First-principles data

In<sub>4</sub>Te<sub>2</sub>SeS (P3m1, No. 156), substitutional antimony on the selenium site (SbSe), site fraction 1/4
functional: DFT (LDA)
theoretical HOMO-LUMO energy gap ΔE<sub>HL</sub>: 0.000 eV

Ga<sub>3</sub>AsSb<sub>2</sub> (100) (I-4m2, No. 119), 4.2 Å thick layer
functional: HSE03
electron affinity χ: 3.83 eV

Al2O3 (R3m), (11-20) surface, 9.1 Å film
functional: DFT-r2SCAN
mean nearest-neighbour distance: 1.794 Å
slab thickness between the outermost nuclei: 8.617 Å
minimum nearest-neighbour distance: 1.697 Å

CoPtNiAl3 (C2/m), Pd substituting for Pt, 1 in 4
functional: DFT-PBE
lattice constant a: 8.276 Å
lattice parameter b: 6.053 Å
c: 6.541 Å
avg. dopant–NN distance (14 neighbors): 2.749 Å
change in cell volume per atom: -0.143 %

B1 LaSe (001), 9.2 Å thick layer
functional: DFT-PBE
surface formation energy: 0.46 J/m2

Zr<sub>2</sub>Sc<sub>2</sub>InGa (P-6m2, No. 187)
functional: DFT-PBE
E<sub>f</sub>: -0.29 eV/atom

WMo2 (C2/m), Pb substituting for Mo (next to 4 Mo and 4 W), 1 in 24
functional: DFT-PBE
average DOS within approximately ±0.4 eV of the Fermi level: 0.563 states/eV per atom

Na<sub>3</sub>Pb<sub>2</sub> (110) (C2/m, No. 12), 10.1 Å thick layer
functional: DFT (LDA)
mean nearest-neighbour distance: 3.164 Å
slab thickness between the outermost nuclei: 7.385 Å
minimum nearest-neighbour distance: 3.151 Å

WS<sub>2</sub>, neutral sulfur vacancy (VS) in a sheet, biaxial strain ε<sub>∥</sub> = +1.2%, cell size 36 atoms
functional: DFT-PBE
electron affinity χ: 4.37 eV

HfTiS2Se2 (Pm), sheet, 1 layer
functional: RPBE
remark: doubtful: it includes the strain energy of another functional's geometry
E<sub>f</sub>: -1.34 eV/atom

NaScHgCd (110) (P4mm, No. 99), 9.8 Å thick layer
functional: DFT-PBEsol
vacuum work function: 3.45 eV

InSb<sub>3</sub>S<sub>6</sub> (Cm, No. 8), neutral sulfur vacancy (VS) (site 1 of 6), 30-atom supercell
functional: PBE+D3(BJ)
theoretical maximum gap around the Fermi energy: 0.291 eV
theoretical HOMO-LUMO energy gap ΔE<sub>HL</sub>: 0.291 eV